| Crystal | Symmetry | System | Functional | Remark | Result |
|---|---|---|---|---|---|
| diamond (C) | - | N interstitial, charge state q = 0, spin S = 1/2, defect density 1×10²⁰ cm⁻³ | HSE06 (partly with r²SCAN force constants) + T-matrix and Boltzmann transport | the same calculation in r2SCAN missed its lab check; leaves out scattering by the defect's spin or reorientation; from a small supercell, whose images affect the defect strongly | mean phonon-defect scattering rate (4 THz) 0.22 ns⁻¹; mean phonon-defect scattering rate (6 THz) 1.3 ns⁻¹; mean phonon-defect scattering rate (8 THz) 6.0 ns⁻¹; mean phonon-defect scattering rate (12 THz) 78 ns⁻¹; mean phonon-defect scattering rate (16 THz) 130 ns⁻¹; mean phonon-defect scattering rate (24 THz) 90 ns⁻¹ |
| amorphous InGaZnO4 | - | O atom (bonded to 4 In; 3.94 Å from the defect) at interstitial H (charge -1; as H on metal; nearest metals Ga at 1.6 Å, Zn at 2.0 Å, Ga at 2.8 Å, In at 3.0 Å and Ga at 3.3 Å) | DFT (r2SCAN) | such values missed their lab check; a learned potential made the glass; usually not the lowest form at this charge; includes a lasting rearrangement of the glass | quadrupole coupling C_Q of ¹⁷O -2.76 MHz; field-gradient asymmetry η 0.45 |
| gas-phase reaction Cu(acac)2 → Cu(acac) + acac | - | acac: acetylacetonate | a collision-limit estimate on r²SCAN-D4//PBE0-D3(BJ) with Lindemann falloff | not checked against measurements | log10 of an upper bound on the rate constant in s⁻¹ (300 °C, in 100 Pa of N2) -9.6 |
| the reactant complex of the gas-phase protolysis NbBr5 + HCOOH → Nb(HCOO)Br4 + HBr | - | singlet | r²SCAN-D4//ωB97X-D3(BJ) | not checked against measurements | enthalpy at 298 K relative to the separated reactants -71.8 kJ/mol |
| pristine W(110) | - | Mo(CO)6 adsorbed on a full inhibitor layer of (dimethylamino)trimethylsilane (bound by SiMe3(NMe2) → SiC5H14N* + ½ H2; 2.0 per nm²), less one molecule per cell,, 1.48 nm² surface unit cell, gas-phase pressure of 10 Pa | transition-state theory on optB88-vdW//r²SCAN+rVV10 | not checked against measurements; with estimated vibrations | log10 of the equilibrium fractional coverage by the intact molecule, ignoring reactions (250 °C) -7.5 |
| monoclinic HfO2 | P21/c, monoclinic | substitutional Mn impurity at the Hf site, charge -2, spin 5/2, about C1 symmetry, nucleus: Hf with 7 O at 1.96 to 2.28 Å, 3.83 Å from the atom with the most spin | r²SCAN on HSE06 geometries | hardly checked against measurements for such a metal; the isotropic part lacks core polarization | isotropic ¹⁷⁷Hf hyperfine coupling a 2.30 MHz; axial ¹⁷⁷Hf hyperfine coupling b (A∥ = a + 2b) 0.12 MHz |
| SOCl2 adsorbed on bare NiSi(010), in the setting Pnma, whose b is the shortest axis | - | coverage 0.89 per nm², reacted: split into SO (on Ni and Si) and 2 × Cl (on Si), 2 S-Cl bonds opened | r²SCAN+rVV10 | not checked against measurements; the thin slab distorts; the surface is metastable, as it has a lower form; other products may be lower | reactive adsorption energy from the gas (negative if exothermic) -6.52 eV |
| bixbyite In2O3 | Ia-3, cubic | substitutional Al impurity at the In site, charge +1, spin 1/2, on the In site with 6 O at a mean 2.19 Å, about C2 symmetry, nucleus: In with 6 O at 2.16 to 2.33 Å, 2.33 Å from the atom with the most spin, mean of 2 alike | hybrid DFT (HSE06) | - | quadrupole coupling eQVzz/h of ¹¹⁵In 181 MHz; field-gradient asymmetry η 0.52; net spin on the atom (in its Voronoi cell) -0.004 electrons; net s spin on the atom (in its PAW sphere) -0.002 electrons; net p spin on the atom (in its PAW sphere) -0.003 electrons |
| HNMe2 adsorbed on Co(0001), with a full layer of H in fcc hollows | - | coverage 1.19 × 10¹⁴ cm⁻², molecular state | r²SCAN+rVV10 | at best metastable, as a reacted form is lower in r2SCAN+rVV10 | net Bader charge on the adsorbate 0.10 e; work function change on adsorption -1.06 eV; magnitude of the adsorbate's Hirshfeld spin moment 0.04 μB |
| β-Si3N4(0001) slab terminated by 6.0 NH2 and 6.0 NH per square nanometer of surface | - | surface N atom (bonded to H and Si, and to Si of the adsorbate; donating an H bond to N; 0.1 Å below the adsorbate-free surface's top heavy atom) beside the adsorbed product of the step N-H* + SiCl4 → N-SiCl3* + HCl, adsorption density 0.67 nm⁻² | PBEsol ΔSCF on r²SCAN+rVV10 geometries | its lab check passed, but had no case like this; the product may have lower forms | core-level N 1s binding energy (from the vacuum level of the adsorbate-free surface, calibrated to one measured line) 401.75 eV; core-level N 1s binding-energy shift (relative to the substrate's own line) 1.20 eV |
| amorphous SiO2 with a surface Si-CH3 density of 4.1 nm⁻² | - | N atom (in a molecule with no bond to the surface; bonded to 2 C and Zr; one of 4 alike) of intact adsorbed Zr(NMe2)4, adsorption density 0.69 nm⁻² | r²SCAN+rVV10 | one small patch, and a learned potential made the glass | bond length N-C 1.45 Å; bond length N-Zr 2.06 Å; height above the adsorbate-free surface's top heavy atom 3.1 Å |
| surface reaction CH3CH2CH2_ads → CH3CH2CH_ads + H_ads on single-crystal Ru(10-15) | - | - | harmonic transition-state theory on r²SCAN+rVV10//rev-vdW-DF2 | the same calculation in rev-vdW-DF2 missed its lab check on barriers | log10 of the forward rate constant in s⁻¹ (200 °C) 8.1; log10 of the forward rate constant in s⁻¹ (300 °C) 9.0; log10 of the forward rate constant in s⁻¹ (400 °C) 9.7; log10 of the backward rate constant in s⁻¹ (300 °C, per site at unit coverages) 6.3 |
| amorphous In-Ga-Zn oxide (In:Ga:Zn = 1:4:1) | - | O atom (bonded to 1 In and 2 Ga; 2.81 Å from the defect) at interstitial H (charge +1; as a hydroxyl; nearest metals Ga at 2.5 Å, In at 2.7 Å, Ga at 2.8 Å, In at 3.1 Å and Ga at 3.2 Å) | LAK on r²SCAN geometries | such values missed their lab check; a learned potential made the glass | quadrupole coupling C_Q of ¹⁷O 5.60 MHz |
| the reaction CNH2* → NH2* + C* on Al-terminated Al3Ta(110) | - | - | harmonic transition-state theory on optB88-vdW//rev-vdW-DF2 | the same calculation in rev-vdW-DF2 missed its lab check on barriers; a lower minimum than the products' lies just after the saddle | log10 of the backward rate constant in s⁻¹ (300 °C, per site at unit coverages) 0.5 |
| gas-phase dissociation SiCl(OMe)⁻ → SiCl + OCH3⁻ | - | - | ωB97M-V//ωB97X-D3(BJ) | not checked against measurements | dissociation energy at 0 K 3.69 eV |
| gaseous SiMe2(iPr) | - | name: isopropyldimethylsilicon | ωB97M-V//ωB97X-D3(BJ) | - | Si 3p share of the extra electron's orbital in the relaxed anion 60 %; Si 3s share of the extra electron's orbital in the relaxed anion 18 %; H 1s share of the extra electron's orbital in the relaxed anion 9 %; C 2p share of the extra electron's orbital in the relaxed anion 7 %; root-mean-square radius of the extra electron's orbital in the relaxed anion 2.0 Å |
| non-crystalline Ga-Zn oxide of metal composition Ga:Zn = 1:5 | - | O atom (bonded to 1 Ga and 3 Zn; 3.52 Å from the defect) at interstitial H (charge +1; as a hydroxyl; nearest metals Zn at 2.6 Å, Zn at 2.7 Å, Zn at 2.8 Å, Zn at 3.0 Å and Zn at 3.0 Å) | HSE06 on r²SCAN geometries | such values missed their lab check; a learned potential made the glass; includes a lasting rearrangement of the glass | quadrupole coupling C_Q of ¹⁷O 2.08 MHz |
| gaseous BMe2(OiPr) | - | name: isopropoxydimethylborane | ωB97M-V//ωB97X-D3(BJ) | not checked against measurements | vertical ionization energy 10.16 eV; adiabatic ionization energy 9.36 eV |
| surface step HCOOH* + F* → HCOO* + HF* on an Mo(110) slab carrying 10.7 preadsorbed F atoms per nm² | - | simulation cell of 1.12 nm² in the surface plane | optB88-vdW//rev-vdW-DF2 | the same calculation in rev-vdW-DF2 missed its lab check on clean surfaces' barriers; the layer has a lower arrangement that the search missed; the layer rearranges into a higher form than its reference, and a lower one may exist | energy of the transition state less that on the clean surface, both relative to the gas 0.69 eV |
| In3AlAs4 | P-43m | S on As's site, an ordered alloy, in the growth that favours it most, with chemical potentials relative to the elements of -1.77 eV for S and -0.72 eV for As | r²SCAN+rVV10 with HSE06 band edges + a hydrogenic model with r²SCAN's band mass | not checked against measurements | formation energy with Fermi level at valence band top (charge 0) 0.79 eV |
| reaction TiCpCl2* + AlH(CH3)2Cl* → Ti(CH3)CpCl2* + AlH(CH3)Cl* on Al-terminated γ-TiAl(110) | - | - | optB88-vdW//rev-vdW-DF2 | the same calculation in rev-vdW-DF2 missed its lab check; a bond is so stretched that an adsorbate may be little more than its pieces; the barrier may be far too high, as the path may not begin at the reactant's lowest pose; only an estimate, as no saddle converged; further bonds break past the saddle | activation barrier from the separately adsorbed reactants 1.25 eV |
| the reaction CH3NH2* → CH3* + NH2* on Rh(111) | - | - | rev-vdW-DF2 | not checked against measurements | reaction energy (each species adsorbed separately) 0.15 eV |
| the gas-phase dissociative ionization e⁻ + FeOBr2 → FeOBr⁺ + Br + 2 e⁻ | - | - | r²SCAN-D4//ωB97X-D3(BJ) | not checked against measurements | thermochemical threshold energy at 0 K 12.05 eV |
| (-101) twin plane in monoclinic ZrO2 | - | - | DFT (r2SCAN) | - | radius of the largest interstitial hole, to the nearest nucleus 2.24 Å |
| complexation reaction [NiCl2(H2O)4] + Cl⁻ ⇌ [NiCl3(H2O)3]⁻ + H2O in aqueous solution | - | - | LC-ωPBE-D3(BJ)/SMD//B3LYP-D4 with no outer waters | the same calculation in ωB97M-V/SMD missed its lab check; the method's mean absolute error on like measurements is 8.8 log units | log10 of the binding constant at 25 °C 3.5 |
| isolated slab of 7 cation layers cleaved from bulk Fm-3m fluorite CeO2 parallel to (100) | - | clean surface | r²SCAN+rVV10 | not checked against measurements; the k-mesh can miss a band edge | electron affinity (from the bulk band edge, mean of both faces) 5.38 eV |
| rutile TiO2 with 2 Al for Ti and 1 O vacancy in 8 formula units | - | lowest arrangement found, (001) film at 0% biaxial strain, space group Cm, the ideal rutile cell's axes a ≤ b | r²SCAN+rVV10 | not checked against measurements; undoped rutile TiO2 comes out much too soft; includes local shifts around the defects | mean polar displacement of Ti along a 0.038 Å; mean polar displacement of Ti along b 0.038 Å; mean polar displacement of Ti along c 0.042 Å; ionic polarization from formal charges 12.4 μC/cm² |
| amorphous 1:3:2 indium-gallium-zinc oxide | - | O atom (bonded to 3 In and 1 Ga at 1.86 to 2.26 Å), quenched sample no. 1, free of defects | HSE06 on r²SCAN geometries | such values missed their lab check; a learned potential made the glass | quadrupole coupling C_Q of ¹⁷O -2.96 MHz |
| HNMe2 adsorbed on amorphous Al2O3 with 7.2 OH per nm² | - | coverage 0.90 × 10¹⁴ cm⁻², molecular state | HSE06-D3//r²SCAN+rVV10 | not checked against measurements; one small patch, and a learned potential made the glass; the surface is metastable, as it has a lower form | adsorption energy (negative if bound) -1.45 eV |
| AlSb | F-43m, cubic | Frank partial bounding an intrinsic stacking fault, b = 1/3⟨111⟩, ξ = ⟨110⟩, SF plane (111), best core geometry from the search, dipole configuration under periodic boundary conditions, core spacing 18 Å | DFT (r2SCAN) | not checked against measurements | prelogarithmic elastic factor 0.286 eV/Å; excess volume per unit length (mean of the Al and Sb cores) 2.7 Å³/Å |
| MoSi2-type Ti2Zn | - | r2SCAN-relaxed structure | HSE06 + Boltzmann transport with a constant mean free path | the same calculation in r2SCAN missed its lab check | apparent carrier density from the size of the mean Hall coefficient at 295 K 10.6 ×10²² cm⁻³; Hall mobility at 295 K per nm of mean free path 0.493 cm²/(V s) |
| gaseous Ge(OH) | - | name: hydroxogermanium | ωB97M-V//ωB97X-D3(BJ) | - | Ge 4p share of the orbital emptied by vertical ionization 92 %; root-mean-square radius of the orbital emptied by vertical ionization 1.7 Å |